Simulation summary

* TaPt2SSe5 in P3m1, neutral Pt vacancy (next to 3 S and 3 Se), 36-atom cell, from the pure elements: HSE06+D3(BJ) (remark: doubtful: it includes the strain energy of another functional's geometry) E_f 5.06 eV
* PdNi4In in F-43m, In-site Sn, 1 in 4: PBEsol near-Fermi-level density of states (DOS, window half-width ≈ 0.4 eV) 1.145 states/eV per atom
* MgBeSe2(010) in Cm, 9.6 Å film: LDA (remark: doubtful: it includes the strain energy of another functional's geometry) surface energy σ 0.54 J/m2
* Pd7ZnAs2Te2 in I4/mmm: r2SCAN a-axis length 3.932 Å, unit-cell parameter c 29.18 Å
* CaSc2Zn9 in C2/m: vdW-DF2 near-Fermi-level density of states (DOS, window half-width ≈ 0.4 eV) 0.639 states/eV per atom
* Sr6GeO8 in Fm-3m, Sr-site In, 8.33% In: CAM-B3LYP computed width of the largest electronic gap close to E_F 3.119 eV, computed HOMO-LUMO energy gap ΔE_HL 0.000 eV
* BaSrPdAg in F-43m, (110) surface, 8.1 Å film: r2SCAN near-Fermi-level density of states (DOS, window half-width ≈ 0.2 eV) 0.630 states/eV per atom
* TiV3Rh4 in I4/mmm: MACE-MPA-0 (machine-learned potential) polycrystalline shear modulus in the Voigt-Reuss-Hill approximation 74.26 GPa, VRH Young's modulus 198.4 GPa, ω_max(Γ) of the simulation cell 235.7 1/cm, ν_VRH 0.336, speed of sound (longitudinal, polycrystalline) 5.758 km/s, polycrystalline shear wave velocity 2.861 km/s
* BaPdCuSi(11-20) in R3m, 4.2 Å film: MS1 (remark: doubtful: it includes the strain energy of another functional's geometry) surface energy σ 0.86 J/m2
* lanthanum iron garnet (La3Fe5O12), La-site Ca, 1 in 12: HSE06 computed width of the largest electronic gap close to E_F 2.478 eV, total magnetization of the cell 99 μB, maximum local spin moment 4.245 μB
* Gd3CoAlS7 in P63, neutral S-site vacancy (site 3 of 3), 24-atom cell: HSE06 computed width of the largest electronic gap close to E_F 1.039 eV, computed HOMO-LUMO energy gap ΔE_HL 1.039 eV, total magnetization of the cell 44 μB, maximum local spin moment 7.018 μB
* HfZr3Ir4Ni4 in Cm: HSE06 cell volume per atom 15.7 A^3/atom